Simulation summary

With PET-OMAD-S (machine-learned potential), we obtain for tetragonal Ti4CaSrBa2O12 (I4/mmm) (ε_biax = -3% in the (110) plane) a strain energy of 25.66 meV per atom and an average in-plane stress (tensile positive) of -12.02 GPa.

Calculations on orthorhombic Zn3Mg2O5 (Imm2) with rigid-ion Morse (force field) (remark: without LO-TO splitting) yield a highest Γ-point phonon frequency of 660 cm⁻¹.

With r2SCAN, we obtain for rhombohedral Au3Hf (R-3m) a formation enthalpy of -0.35 eV per atom.

With PBEsol, we obtain for an isolated sheet of molybdenum(IV) sulfide (MoS2) (uniaxial strain εyy = +0.8%, y in-plane and ⊥ shortest lattice vector) an electron affinity (EA) of 4.18 eV.

Calculations on alpha-lead difluoride with LDA (remark: doubtful) yield a conduction-band effective mass of 0.95 mₑ.

With PBEsol, we obtain for orthorhombic HfSi3O8 (Fmm2) (in the unit cell of GeSi3O8) a calculated Eg^dir of 4.913 eV.

With rev-vdW-DF2, we obtain for WMoTe4 (P-6m2) an a-axis length of 3.535 Å, a lattice parameter c of 14.09 Å, a crystallographic density Dx of 8.609 g/cm^3 and a ⟨dNN⟩ of 2.734 Å.

With HSE06@PBE, we obtain for rhombohedral HfZn2GeO6 (R3) a calculated energy band gap of 4.64 eV.

With HSE06@PBE, we obtain for cubic perovskite YAlO3 (Pm-3m) a calculated Eg^dir of 5.382 eV.

Calculations on rock-salt titanium mononitride (Fm-3m) (ε_biax = -2% in the (001) plane) with PET-OMAD-S (machine-learned potential) yield a strain energy of 16.35 meV per atom and an average in-plane stress (tensile positive) of -14.67 GPa.

Calculations on orthorhombic Ni6MnNb2As4 (Pmn2_1) with PBE yield a calculated band gap on the k-point mesh, which may exceed the true gap (0 if below 0.1 eV) of 0.00 eV.

Calculations on orthorhombic SnGeS3Se (Ima2) (ε_biax = +1.5% in the (001) plane) with PBEsol yield a V/N of 22.6 Å3/atom.